Simulation summary

1. HfV2TiSi8 (space group Cm), -0.5% biaxial strain in the (001) plane: MACE-MPA-0 (machine-learned potential) average volume per atom 14.0 A^3/atom
2. MnFeGe₂O₆ (space group C2/c): PBE+U average volume per atom 12.2 A^3/atom
3. MoSSe (space group P3̄m1): LDA average volume per atom 17.8 A^3/atom
4. Ge₂Si₃ (space group R3̄m): optB88-vdW average volume per atom 21.8 A^3/atom